Calculated properties

Task: estimate the r2SCAN+rVV10 result for the band of the O-H stretch of weakly hydrogen-bonded OH bonded to Si (the higher in wavenumber of 2 such; 2 modes per cell) at the reacting site before the step O-H* + Hf(MeCp)2Me(OMe) → O-Hf(MeCp)2(OMe)* + CH4 on α-cristobalite SiO₂(101) with a single-silanol density of 4.9 nm⁻² (1.6 nm² cell) (remark: such values missed their lab check in r2SCAN+rVV10).
Answer: harmonic wavenumber (intensity-weighted mean) 3773 cm-1 and harmonic wavenumber with D in place of H 2747 cm-1

Task: estimate the rev-vdW-DF2 result for the band of the up-and-down vibration of H bonded to three Mo (mixed with the in-plane vibration of H bonded to three Mo; the lower in wavenumber of 2 such; one mode per cell) at the reacting site before the step SiH2* → SiH* + H* (earlier: SiH4 dissociates at its bond to H, then the fragment gives H to the face) on Mo(110) (clean) (1.1 nm² cell) (remark: such values missed their lab check in r2SCAN+rVV10).
Answer: harmonic wavenumber 1112 cm-1

Q: What does rev-vdW-DF2 give for the band of the wag of NH2 bonded to Hf and Si (one mode per cell) at the reacting site after the step N-Hf(NH2)(NMe2)2* + NH3 → N-Hf(NH2)2(NMe2)* + HNMe2 (earlier: Hf(NMe2)4 binds at N-H and loses NMe2 as HNMe2, then NH3 replaces the grafted group's NMe2 with NH2, releasing HNMe2) on (0001) face of beta-Si₃N₄ carrying 6.0 NH₂ sites and 6.0 NH sites per nm² (1.5 nm² cell) (remark: such values missed their lab check in r2SCAN+rVV10; the product may have lower forms)?
A: The harmonic wavenumber is 800 cm-1.

Q: What does r2SCAN+rVV10 give for a gain peak (mostly the O-H stretch of OH bonded to two Hf) in the infrared difference spectrum (after less before, reacting groups only, field normal to the surface, 20 cm-1 line width) of the step O-H* + O-HfCl3* → (O)2HfCl2* + HCl (earlier: HfCl4 binds at O-H and loses Cl as HCl; one surface proton had also moved) on hydroxylated monoclinic HfO2(001), with 7.6 bridging OH per nm² (1.1 nm² cell) (remark: such values missed their lab check in r2SCAN+rVV10; the product may have lower forms)?
A: The harmonic wavenumber is 3805 cm-1.